V4TiTaHf2Ge4 [Amm2, No. 38] / LDA (remark: doubtful: it includes the strain energy of another functional's geometry) / ΔEf -0.6 eV per atom
Zn2Rh2Sr [I4/mmm, No. 139], neutral Zn-on-Rh antisite (4-fold site), calculated in a cell of 30 atoms / r²SCAN / electronic density of states near the Fermi level (within about 0.4 eV) 0.453 states/eV per atom